First-principles data

formula	symmetry	theory	remark	result
Y2Nb3Si4	P4_12_12, tetragonal	r²SCAN	-	rigidity modulus 103 GPa; modulus of elasticity 250 GPa; Poisson ratio (ν) 0.22; D_calc 5.82 g cm⁻³; hydrostatic bulk modulus 146 GPa; universal elastic anisotropy index 0.05
TaV5C6	C2/m	r²SCAN	-	Ta 5d partial density of states at the Fermi level per eV per Ta atom 0.25; V 3d partial density of states at the Fermi level per eV per V atom 0.78; C 2p partial density of states at the Fermi level per eV per C atom 0.12
ZrTi2Mn9	C2/m, monoclinic	r²SCAN	-	density of electronic states at εF 0.62 per eV per atom
Fe6NiGe	C2/m	r²SCAN	-	Fe 3d partial density of states at the Fermi level per eV per Fe atom 0.69; Ni 3d partial density of states at the Fermi level per eV per Ni atom 0.80; Ge 4s partial density of states at the Fermi level per eV per Ge atom 0.049; Ge 4p partial density of states at the Fermi level per eV per Ge atom 0.28
Ti5Ru4Ga	P4/mmm, tetragonal	r²SCAN	metallic, and in good metals electrons carry most of the heat	B/G 2.03; compressional wave velocity 6.42 km s⁻¹; S-wave velocity VS 3.50 km s⁻¹; average speed of sound 3.90 km s⁻¹; Debye temp. 475 K; amorphous limit of the lattice thermal conductivity 1.2 W/(m·K)
Sc12Co6Bi	Im-3, cubic	r²SCAN	-	ΔEf -0.26 eV/atom
Y4IrCu3	Pmm2, orthorhombic	r²SCAN	-	Re εr at 633 nm wavelength -5.6; imaginary part of the relative permittivity at 633 nm 14
YIn2	P6/mmm, hexagonal	r²SCAN	-	average partial charge on yttrium by Bader partitioning 1.40 e; average partial charge on indium by Bader partitioning -0.70 e
Ag2RuO4	Pnma, orthorhombic	HSE06	-	theoretical direct gap Eg^dir 1.77 eV
V4Co2C	Fd-3m, cubic	r²SCAN	-	ΔEf -0.31 eV/atom
Sr3IrCu	Pmmn, orthorhombic	r²SCAN	-	Im ε_inter at ħω = 0.5 eV 49; Im ε_inter at ħω = 0.75 eV 30; Im ε_inter at ħω = 1 eV 22; Im ε_inter at ħω = 1.25 eV 14; Im ε_inter at ħω = 1.5 eV 12; Im ε_inter at ħω = 2 eV 13
A-site-ordered perovskite YCu3Mn4O12	Im-3	HSE06	-	theoretical Eg 0.00 eV
Sr6RhCu	P-31c, trigonal	r²SCAN	-	shortest Sr–Rh distance 2.95 angstrom; shortest Sr–Cu distance 3.11 angstrom
C16H18BrNO2	P2_1, monoclinic	r²SCAN+rVV10	-	Vzz(N) 2.53 ×10²¹ V/m²; nitrogen electric field gradient (EFG) asymmetry parameter 0.21; absolute value of the nuclear quadrupole coupling constant of nitrogen 1.25 MHz; highest NQR transition frequency for N 1.01 MHz; Vzz(Br) 71.9 ×10²¹ V/m²; bromine electric field gradient (EFG) asymmetry parameter 0.13
AgIn5	Cmmm, orthorhombic	r²SCAN	-	Im ε_inter at ħω = 3 eV 4.6; Im ε_inter at ħω = 5 eV 1.4
Ta4Cr3Mn	P4/mmm, tetragonal	r²SCAN	-	Fermi-level DOS including spin-orbit effects 0.65 per eV per atom; cohesive energy Ec including the spin-orbit interaction 5.45 eV/atom